## hexagonal Y3CBi [P63/mmc, #194], (10-10) slab, film thickness 5.8 Å
DFT (LDA) results
remark: doubtful: it includes the strain energy of another functional's geometry
surface energy: 0.8 J/m²

## Cs2AcYS4 [P2/m], As substituting for S (next to 2 Ac and 1 Y), 1 in 16
DSH results
theoretical gap between filled and empty levels: 1.916 eV
net spin moment of the cell: 1 μB
largest spin moment on one atom: 0.581 μB

## trigonal NbWS2Se2 [P3m1, #156], Se-site As (AsSe) (site 3 of 4), site fraction 1/16
DFT-r2SCAN results
remark: doubtful: it includes the strain energy of another functional's geometry
substitution energy: 1.7 eV

## monoclinic Pd8SbSe2 [C2/m, #12]
DFT-HSE06 results
remark: doubtful: it includes the strain energy of another functional's geometry
energy of formation: -0.4 eV per atom

## ScZrPtPd, slab model of the (110) surface, thickness of about 9 Å, with substitution of the outermost Pd by Ni
DFT-r2SCAN results
density of states within about 0.2 eV of the Fermi level: 0.791 states/eV per atom

## orthorhombic Mg2CrFeAl2O8 [Imm2, #44]
DFT-HSE06 results
remark: not the ground state; doubtful
theoretical band gap: 2.5 eV

## tetragonal WIrRh3Ni3 [P-4m2, #115]
DFT-PBEsol results
volume: 13 Å³ per atom

## monoclinic barium indate (Ba2In2O5) [C2/m, #12], (001) slab, film thickness 11.9 Å
DFT-PBEsol results
surface energy: 1.0 J/m²

## tetragonal La2Ag3InAl4 [P-4m2, #115], Ag-site Zn (ZnAg) (5-fold site), site fraction 1/12
MACE-MPA-0 (machine-learned potential) results
substitution energy: -0.2 eV

## rhombohedral chromium gallium carbide (Cr2GaC) [R-3m, #166], (11-20) slab, film thickness 4.3 Å
SevenNet-0 (machine-learned potential) results
surface energy: 2.6 J/m²

## monoclinic ordered Si0.5Ge0.5 [C2, #5], neutral Ge vacancy defect (VGe) (site 3 of 3), supercell size: 30 atoms, chemical potential limit: Ge-rich
optB88-vdW results
remark: doubtful: it includes the strain energy of another functional's geometry
defect formation energy: 2.8 eV

## orthorhombic ordered Cd0.25Zn0.75Se0.25S0.5Te0.25 [Imm2, #44]
DFT-PBEsol results
theoretical band gap: 0.5 eV

## Sc3GeS2, slab model of the (001) surface, parent-cubic {110} orientation, thickness of about 11 Å, with replacement of the outermost scandium by gallium
HSE12s results
work function: 4.9 eV

## MgCdSSe [Cm], neutral O interstitial, 36-atom cell, from the pure elements
LAK results
remark: doubtful: it includes the strain energy of another functional's geometry
defect formation energy: -0.8 eV

## Ta5W6Mo [Immm]
DFT-HSE06 results
density of states within about 0.4 eV of the Fermi level: 0.552 states/eV per atom

## orthorhombic BaCa2MgSe4 [Cmcm, #63], Se-site As (AsSe) (next to 4 Ca), site fraction 1/16
DFT-PBEsol results
remark: doubtful
theoretical widest gap near the Fermi level: 0.840 eV

## tetragonal Hf2CrIn [P4/mmm, #123], neutral Cr vacancy defect (VCr), 32 atoms/cell
DFT-HSE06 results
density of states within about 0.4 eV of the Fermi level: 0.412 states/eV per atom

## RaAg2SnSe4 [I222], neutral Ra vacancy, 32-atom cell
DFT-r2SCAN results
mean outward shift of the defect site's first shell of neighbours: 0.005 Å
largest shift of a host atom: 0.342 Å

## orthorhombic CsMnO4 [Pnma], Fe substituting for Mn, 1 in 4
DFT-PBEsol results
theoretical gap between filled and empty levels: 0.000 eV

## hexagonal Nb2FeGa3 [P63/mmc, #194], (10-10) slab, film thickness 4.4 Å
HISS results
work function: 4.1 eV

## tetragonal VPt8 [I4/mmm, #139], (110) slab, film thickness 5.9 Å
DFT-HSE06 results
work function: 5.5 eV

## InAl5 [P4/mmm], (110) surface, 4.2 Å film
r2SCAN+rVV10 results
work function: 4.4 eV

## monoclinic InGa4AlSb6 [P2, #3], neutral Sb vacancy defect (VSb) (next to 4 Ga), 24-atom host supercell, chemical potentials taken from the elemental phases
AM05 results
remark: doubtful: it includes the strain energy of another functional's geometry
defect formation energy: 2.6 eV

## beta-magnesium molybdate, Mo-site Ti (TiMo) (site 1 of 2), site fraction 1/4
DFT-PBEsol results
net spin moment of the cell: 2 μB
largest spin moment on one atom: 0.513 μB

## Nb5Te [C2/m]
mBEEF results
density of states within about 0.4 eV of the Fermi level: 0.741 states/eV per atom

## trirutile WV2O6, (001) slab, film thickness 12.9 Å
DFT-r2SCAN results
net moment: 0.4 μB per atom

## HfPo [P63/mmc], neutral Hf vacancy, 36-atom cell, Hf-rich
PET-MAD-S 1.6 (machine-learned potential) results
defect formation energy: -2.4 eV

## tetragonal Ti3TaRu4 [P4/mmm, #123], (110) slab, film thickness 6.5 Å
DFT-r2SCAN results
density of states within about 0.2 eV of the Fermi level: 0.724 states/eV per atom

## tetragonal YNbSi [I4/mmm, #139], (100) slab, film thickness 5.9 Å
HISS results
remark: doubtful: it includes the strain energy of another functional's geometry
surface energy: 2.0 J/m²

## PtAgCu6 [P4/mmm], neutral Cu vacancy (next to 4 Ag and 8 Cu), 32-atom cell, from the pure elements
DFT-r2SCAN results
defect formation energy: 0.8 eV

## MnFe2Co2 [P3m1], Al substituting for Co (site 4 of 4), 25% Al
DFT-PBEsol results
remark: doubtful
lattice constant a: 2.485 Å
lattice constant c: 19.66 Å
mean distance from the doped site to its 12 nearest neighbours: 2.503 Å
change in volume per atom: 5.245 %

## triclinic CdAlCl4 [P-1, #2], 2D slab, 2-layer-thick film
r2SCAN+D3(BJ) results
cleavage energy: 0.2 J/m²